DFT results

| Compound | System | Functional | Remark | Result |
|---|---|---|---|---|
| interstitial O in the subsurface of Si-terminated tetragonal WSi2(112) | 1.2 O atoms/nm², lowest-energy site 2.15–4.3 Å below the surface | rev-vdW-DF2 | this method missed its lab check on pure metals | oxygen absorption energy from H2O gas with release of H2 gas (positive = endothermic) 2.51 eV; energy relative to adsorbed O 3.53 eV |
| the fifth intermediate in the aqueous cleavage of the Si-O bond of Si(NH2)2(OH)-OSiH3 (a cluster model of silicon oxynitride) by acid hydrolysis with H3O⁺ | 3 further explicit waters, etchant at 1 mol/L, associative path; at this point: adduct | ωB97M-V/SMD//B3LYP-D4 | - | Wiberg bond index of the Si–O bond to the leaving group 0.38; IAO atomic charge at the Si centre 1.81 e; IAO charge on the leaving O -0.84 e |
| silicon (Si) | Mo(Si), charge -1, spin 1/2, about D2d symmetry, nucleus: Si with 4 Si at 2.35 to 2.36 Å, 4.51 Å from the atom with the most spin, mean of 8 alike | PBEsol on HSE06 geometries | - | Voronoi spin population of the atom 0.001 electrons |
| gas-phase dissociation Ni(EtCp)F⁺ → Ni(EtCp) + F⁺ | - | ωB97M-V//ωB97X-D3(BJ) | not checked against measurements; spin-contaminated | 0 K dissociation energy 14.40 eV |